Calculated properties

Q: What does PBEsol on r2SCAN geometries give for the Os_Al defect in tetragonal NbAl3 (niobium trialuminide) [I4/mmm] (lowest-energy inequivalent site, rich limits bounded by the elemental phases or spontaneous vacancy formation, competing compounds not considered) (remark: not checked against measurements)?
A: The dissolution energy of Os from bulk Os (Nb-rich) is 1.05 eV and the dissolution energy of Os from bulk Os (Al-rich) is 1.62 eV.